{"formula": "CdHg₂Zn₂Te₅", "sg": "R3m", "xc": "MACE-MPA-0+D3(BJ) (machine-learned potential)", "lowest optical phonon at the zone centre (negative if imaginary) [cm⁻¹]": 17.37}
{"formula": "MoCoSi", "sg": "P4/nmm", "xc": "PET-OMat-S (machine-learned potential)", "lowest optical phonon at the zone centre (negative if imaginary) [cm⁻¹]": 156.1}
{"formula": "PbZn₅Se₆", "sg": "P3m1", "xc": "SevenNet-0 (machine-learned potential)", "lowest optical phonon at the zone centre (negative if imaginary) [cm⁻¹]": 16.37}
{"formula": "NaZnBiSb", "sg": "I4/mmm", "xc": "DFT-PBEsol", "lowest optical phonon at the zone centre (negative if imaginary) [cm⁻¹]": -40.71}
{"formula": "CH4", "sg": "I-43m", "xc": "DFT (LDA)", "remark": "doubtful: the pseudopotential, basis or grid may have caused an error", "lowest optical phonon at the zone centre (negative if imaginary) [cm⁻¹]": 214.1}
{"formula": "Zn₂Pb₃S₃Se₂", "sg": "R3̄m", "xc": "PET-OMat-S (machine-learned potential)", "lowest optical phonon at the zone centre (negative if imaginary) [cm⁻¹]": -58.45}
{"formula": "C₂H₇ClN₄O₅", "sg": "P2₁/c", "xc": "rVV10", "lowest optical phonon at the zone centre (negative if imaginary) [cm⁻¹]": 53.47}
{"formula": "CdHfSiO5", "sg": "C2/c", "xc": "MACE-MPA-0 (machine-learned potential)", "lowest optical phonon at the zone centre (negative if imaginary) [cm⁻¹]": -47.39}
{"formula": "Zn₆InO₈", "sg": "Fm3̄m", "xc": "MACE-MPA-0 (machine-learned potential)", "lowest optical phonon at the zone centre (negative if imaginary) [cm⁻¹]": 30.91}
{"formula": "CuZnO₂", "sg": "Pmmn", "xc": "MACE-MPA-0 (machine-learned potential)", "lowest optical phonon at the zone centre (negative if imaginary) [cm⁻¹]": -133.1}
{"formula": "Hg₂Zn₆S₇Se", "sg": "P3m1", "xc": "MACE-MPA-0 (machine-learned potential)", "lowest optical phonon at the zone centre (negative if imaginary) [cm⁻¹]": 20.05}
{"formula": "MgScS₂", "sg": "R3̄m", "xc": "PET-OMAD-S (machine-learned potential)", "lowest optical phonon at the zone centre (negative if imaginary) [cm⁻¹]": 203.8}